gas-phase dissociative ionization e⁻ + SeMe(OSiMe3) → Se(OSiMe3)⁺ + CH3 + 2 e⁻ / PBE0-D3(BJ)//ωB97X-D3(BJ) (remark: not checked against measurements) / Eth (thermochemical, 0 K): 10.50 eV
Ti2AlN [P63/mmc, #194], interstitial Ge diffusion / PBEsol on r2SCAN geometries (remark: not checked against measurements) / migration energy in the (001) plane: 0.17 eV / upper bound on the migration barrier for three-dimensional diffusion: 7.01 eV / highest saddle-point energy along the Ge diffusion path relative to bulk Ge: 1.88 eV